First-principles data

* BaSrBeAs₂ (space group Cmc2₁): optB88-vdW (remark: doubtful: it includes the strain energy of another functional's geometry) formation energy -0.97 eV per atom
* LaCo₂Ga₂B (space group P4/mmm): OFR2 (remark: doubtful: it includes the strain energy of another functional's geometry) formation energy -0.50 eV per atom